Calculated properties

excess chlorine atom in a-Ir45Ta55, in a single cell, at the maximum saddle of the easiest endless path, nearby Ir 2.27, Ta 2.31, Ta 2.34, Ta 2.40, Ta 2.49, Ta 2.90 Å, excluding zero-point vibrations / RPBE on rescaled r2SCAN geometries (remark: not checked against measurements; for H in metallic glasses such barriers are mostly above the measured ones; a learned potential made the glass) / Ea for permeation from Cl2(g) per atom 3.75 eV
bare (10-10) surface of GaN, ordered monolayer of the phosphonic acid C12H24F3O3P (R-PO(OH)2 → RPO3H* + H*, R = 12,12,12-trifluorododecyl, H* on a surface anion), 4.06 × 10¹⁴ molecules/cm², 2 per cell / rev-vdW-DF2 (remark: this kind of calculation missed its lab check; such tilts were far too large; protons moved, so the layer isn't quite the equation's product) / average tilt of the tails away from the perpendicular to the surface 43 deg
GaAs (F-43m) with Sb replacing 3.12% of the As atoms (6.9×10²⁰ cm⁻³), periodic dopants in the neutral charge state, lattice vectors of the r2SCAN-relaxed undoped host, spin-orbit effects omitted / r2SCAN meta-GGA (remark: the same calculation in HSE06 missed its lab check) / calculated Δ(EC − EV) on doping for the host-like band edges -0.010 eV
aqueous reaction between the HF2⁻ anion and Si(OH)3-CH2Si(OH)3 (a cluster analogue of SiC or SiCO) that breaks the Si–C linkage, 3 added explicit waters, c(etchant) = 1 mol/L, along the associative path / ωB97M-V/SMD//B3LYP-D4 (remark: this method missed its lab check) / electronic energy of the pre-reaction complex with respect to the separated reactants -71.6 kJ mol⁻¹ / electronic energy change from the separated reactants to the first transition state (forming the Si-F bond) -28.1 kJ mol⁻¹ / electronic energy of the intermediate adduct with respect to the isolated reactants -47.8 kJ mol⁻¹ / ΔE(TS2, Si–C cleavage + H transfer) vs. separated reactants 58.2 kJ mol⁻¹ / Eel(product complex) − Eel(separated reactants) -176.3 kJ mol⁻¹
amorphous indium gallium oxide with an atomic In:Ga ratio of 1:1, H atom (neighbours Ga at 1.60 Å (which has 3 O); nearest O at 2.67 and 2.68 Å) at an O vacancy holding one H (charge 0; as H on metal; the missing O was bonded to 1 In and 2 Ga; nearest metals Ga at 2.0 Å, Ga at 2.3 Å, In at 2.4 Å, In at 2.7 Å and In at 3.5 Å) / HSE06 on r2SCAN geometries (remark: not checked against measurements; a learned potential made the glass; this form is never the stable one in HSE06) / A_iso(¹H) 48.2 MHz / smallest-magnitude eigenvalue of the ¹H hyperfine matrix 43.3 MHz / intermediate-magnitude principal value of the ¹H hyperfine tensor 44.8 MHz / principal value of A(¹H) with the largest magnitude 56.7 MHz
fluorinated bixbyite In2O3(111), with 3.4 bridging F per nm², C atom (in CHO2; bonded to H and 2 O) of reacted HCOOH (split into CHO2 (on In) and H (on O)), coverage 0.56 per nm² / r2SCAN on r2SCAN+rVV10 geometries (remark: other products may be lower) / ground-state partial charge on C from Bader analysis 1.66 e
extra O atom at an interstitial site near the amorphous HfO2/amorphous InGaZn4O7 interface, 1.0 Å inside a-InGaZn4O7 from interface 2, coordinated by 2 O (q = +2) or by 2 Hf and 1 Zn (q = -2) / HSE06 hybrid DFT (remark: one site in one model; the defect moves or rebonds away from this site; this method missed its lab check) / effective Hubbard correlation energy U of the defect at charge +1 -0.82 eV
IrCl(CO)3* + B* → Ir(CO)3* + BCl* on Ir(111) (21.3 B/nm² precoverage), surface cell area 1.03 nm² / RPBE//rev-vdW-DF2 (remark: the surface itself rearranges; an adsorbed state may be short-lived; the search may have missed a lower arrangement of the layer) / activation energy relative to the separately adsorbed reactants 0.75 eV
otherwise clean GaP(110), reaction H* + H* → H2(g) (recombinative desorption) at two bonded surface atoms (Ga-H and P-H), 1.25 nm² supercell / RPBE//r2SCAN+rVV10 (remark: not checked against measurements; a state may be no true minimum) / reaction energy to the bound products, pre-desorption 0.24 eV / energy cost of releasing the product molecule from the surface into the gas phase -0.06 eV
Si3H8 on the Co/Si-terminated (100) surface of CoSi at an initial CO coverage of 3.4 nm⁻², surface cell area 1.17 nm² / rev-vdW-DF2 (remark: this method missed its lab check on clean surfaces; it may split as it lands) / adsorption energy ΔE_ads (exothermic negative) -2.42 eV
TS2 of In–As bond oxidation by H2O2(aq), In(OH)2(H2O)–AsH2 model cluster of InAs, no further explicit waters, etchant at 1 mol/L, multistep oxidation; at this point: 2 H transfers / ωB97M-V/SMD//B3LYP-D4 / Wiberg bond index of the In–As bond to the leaving group 0.65 / q_IAO(central In) 1.46 e / IAO-derived partial atomic charge on the As being displaced 0.81 e
o-HfO2 (space group Pca21, no. 29), O-Ti pair (O_i–Ti_Hf), charge 0, at a 3-fold site of O, C1 symmetry, atom: the defect's O, with 1 O, 1 Ti and 2 Hf as neighbours / r2SCAN meta-GGA (remark: the structure may be metastable in r2SCAN) / largest eigenvalue of the on-site force-constant matrix (all other atoms held fixed) 30.8 eV/Å² / middle eigenvalue of the on-site force-constant matrix with all other atoms held fixed 12.0 eV/Å² / lowest eigenvalue of the single-atom Hessian (all other atoms frozen) 6.49 eV/Å²
Mo3Si (space group Pm-3n), Y migration by the vacancy mechanism, on Mo's site, paired with a vacancy of Mo / PBEsol on r2SCAN geometries (remark: the same calculation in r2SCAN missed its lab check) / Ea for diffusion at constant cv 2.73 eV
CoCl(ads) on (Al,Co)-terminated CoAl(110) with Cl preadsorbed at 6.6 nm⁻², surface cell area 0.91 nm² / r2SCAN+rVV10//rev-vdW-DF2 (remark: the same calculation in rev-vdW-DF2 missed its lab check on clean surfaces; the energy of spin polarization is rev-vdW-DF2's; the program warned about an electronic state; the slab's lower magnetic state isn't used) / adsorption energy penalty vs. the clean surface (positive = weaker binding) 1.03 eV
Ru(0001), with a quarter layer of O in hcp hollows (2×2), band of the antisymmetric C-H stretch of CH3 bonded to C (mixed with the antisymmetric C-H stretch of CH2 bonded to C and Zn; the lower in wavenumber of 2 such; 3 modes per cell) at the reacting site after the step ZnEt2 → ZnEt* + Et*, cell area 1.0 nm² / DFT (PBEsol) (remark: the product may have lower forms) / average bond length for the stretching mode 1.104 Å
TS-1 of the aqueous hydrolytic cleavage of the Si–N bond of SiF3–NHSiH3 (cluster representing Si3N4) by water, 2 further explicit waters, in pure water, associative path; at this point: Si-O forms / ωB97M-V/SMD//B3LYP-D4 / Wiberg bond index of the Si–N bond to the leaving group 0.84 / q_IAO(central Si) 2.07 e / IAO-derived partial atomic charge on the N being displaced -1.21 e / Wiberg bond index (WBI) for the incipient Si–O bond 0.04